First-principles data

With rVV10, we obtain for a nanosheet of BrPoSb in P3m1, no. 156 (4 layers) (remark: doubtful) an electron work function of 6.60 eV.
Calculations on the (010) surface of Ca2AuGa in Amm2 (8.2 Å film) with DFT-PBEsol yield an electron work function of 3.09 eV.